First-principles data

VTe4Br (C2/c, no. 15); r2SCAN+rVV10; V 3d electron count per atom (filled states) 4.1; V 3d-band center vs. VBM (occupied states) -1.64 eV; Te 5s electron count per atom (filled states) 1.9; Te 5s-band center vs. VBM (occupied states) -11.16 eV; Te 5p electron count per atom (filled states) 4.0; Te 5p-band center vs. VBM (occupied states) -2.98 eV
Mg4CuO5 (I4/mmm, no. 139); r2SCAN+U; Cu 3d electron count per atom (filled states) 9.2; normalized first moment of the occupied Cu 3d projected density of states about EF -4.57 eV; O 2p electron count per atom (filled states) 5.5; normalized first moment of the occupied O 2p projected density of states about EF -4.27 eV
SnBiTlTe3 (P21/m, no. 11); r2SCAN+rVV10; Sn 5s electron count per atom (filled states) 1.7; Sn 5s-band center vs. VBM (occupied states) -6.72 eV; Sn 5p electron count per atom (filled states) 2.2; Te 5s electron count per atom (filled states) 1.8; Te 5s-band center vs. VBM (occupied states) -11.09 eV; Te 5p electron count per atom (filled states) 4.3
Zn4PtLa (Pmma, no. 51); r2SCAN; Zn 3d electron count per atom (filled states) 10; normalized first moment of the occupied Zn 3d projected density of states about EF -7.28 eV